DFT results

With r2SCAN+D3(BJ)-ATM, we obtain for K substituting for Na in NaBH3 (P-1) (1 in 12) a substitution energy E_sub of -0.11 eV.

Calculations on spinel zinc aluminum selenide with r2SCAN yield an E_f of -0.95 eV per atom.